According to r2SCAN meta-GGA, orthorhombic Ir₃RuNb₂ [Cmmm, orthorhombic] has an E_f of -0.6 eV/atom. At the r2SCAN meta-GGA level, tetragonal PdCa₂SrN [P4/mmm, tetragonal] shows an E_f of -0.7 eV/atom. According to r2SCAN meta-GGA, monoclinic Mo₂La₂C₃ [C2/m, monoclinic] has an E_f of -0.3 eV/atom. According to r2SCAN meta-GGA, YCrGa5 [P4/mmm] has an E_f of -0.3 eV/atom. According to r2SCAN+U, trigonal Mn₂LiK₃Cl₉ [P3̄m1, trigonal] has an E_f of -1.8 eV/atom. At the r2SCAN meta-GGA level, rhombohedral AmCs₂Te₃O₁₂ [R3̄m, rhombohedral] shows an E_f of -1.7 eV/atom. According to r2SCAN meta-GGA, cubic Al₄NbZr [F4̄3m, cubic] has an E_f of -0.5 eV/atom. According to r2SCAN meta-GGA, tetragonal RhVNb₆ [I4/mmm, tetragonal] has an E_f of -0.1 eV/atom. According to r2SCAN meta-GGA, orthorhombic GaPd₆Fe₂ [Fmmm, orthorhombic] has an E_f of -0.3 eV/atom. According to r2SCAN+rVV10, Cs3KIn2Br6 [C2/m] has an E_f of -1.6 eV/atom. At the r2SCAN+rVV10 level, CaAgUSe4 [Imma] shows an E_f of -1.3 eV/atom. According to r2SCAN meta-GGA, trigonal Ga₁₂Au₇Ba₂ [P3̄, trigonal] has an E_f of -0.4 eV/atom. At the r2SCAN meta-GGA level, monoclinic V₂Ti₄Si₃C₃ [C2/c, monoclinic] shows an E_f of -0.8 eV/atom. According to r2SCAN meta-GGA, cubic Ni₉S₈ [Fm3̄m, cubic] has an E_f of -0.4 eV/atom. According to r2SCAN meta-GGA, orthorhombic CuNi₁₄Ge [Amm2, orthorhombic] has an E_f of 0.0 eV/atom. According to r2SCAN meta-GGA, trigonal Bi₂RhMg [P3̄m1, trigonal] has an E_f of -0.3 eV/atom. According to r2SCAN meta-GGA, cubic Cs₂SiF₆ [Fm3̄m, cubic] has an E_f of -3.4 eV/atom. When Cs2SiF6 (Fm-3m) is measured, the formation enthalpy is -2801 kJ/mol (298 K). At the r2SCAN meta-GGA level, Sc8Ni2Pt [C2/m] shows an E_f of -0.5 eV/atom. At the r2SCAN meta-GGA level, tetragonal Al₆CuCa [P4/mmm, tetragonal] shows an E_f of -0.2 eV/atom. At the r2SCAN meta-GGA level, hexagonal SnPd₂Sb [P6̄m2, hexagonal] shows an E_f of -0.5 eV/atom. According to r2SCAN meta-GGA, monoclinic RhInLi₂O₄ [P2/m, monoclinic] has an E_f of -1.7 eV/atom. At the r2SCAN meta-GGA level, Sr2Pd3PtGe4 [P-4m2] shows an E_f of -0.7 eV/atom. At the r2SCAN meta-GGA level, monoclinic Cs₂RbFeC₆N₆ [P2₁/c, monoclinic] shows an E_f of -0.2 eV/atom. According to r2SCAN meta-GGA, HfGeS [I4/mmm] has an E_f of -1.1 eV/atom.